With DFT (PBEsol), we obtain for Ga2S2Te (space group Cc) (-3% uniaxial strain along [100]) a softest optical mode frequency at q = 0 (negative if unstable) of 49.16 cm^-1.
With DFT (PBEsol), we obtain for TiInSn (space group Cmcm) a softest optical mode frequency at q = 0 (negative if unstable) of 63.88 cm^-1.
With r2SCAN meta-GGA, we obtain for WMoSi4 (space group Cmmm) a softest optical mode frequency at q = 0 (negative if unstable) of 185.8 cm^-1.
Calculations on Al4Cu2RuIr (space group Cmm2) with PET-OMat-S (machine-learned potential) yield a softest optical mode frequency at q = 0 (negative if unstable) of 110.2 cm^-1.
With HSE06 hybrid DFT, we obtain for germanium(IV) sulfide (space group I-42d) (+1.5% equibiaxial strain in (001)) a softest optical mode frequency at q = 0 (negative if unstable) of 96.32 cm^-1.
With DFT (PBEsol), we obtain for Zn5S3Te2 (space group C2) (+1.5% uniaxial strain along [010]) a softest optical mode frequency at q = 0 (negative if unstable) of 72.63 cm^-1.
With PET-MAD-S 1.6 (machine-learned potential), we obtain for Al2Ga3P2Sb3 (space group R3m) a softest optical mode frequency at q = 0 (negative if unstable) of 37.83 cm^-1, a directionally averaged lattice thermal conductivity κ_L at room temperature of 17.67 W m-1 K-1, a lattice thermal conductivity κ_⊥ (normal to c) at room temperature of 20.73 W m-1 K-1 and a mean phonon thermal conductivity κ_ph at room temperature, excluding phonon-isotope scattering of 17.96 W m-1 K-1.
With r2SCAN meta-GGA, we obtain for In2AsAlSb4 (space group Pm) a softest optical mode frequency at q = 0 (negative if unstable) of 31.77 cm^-1.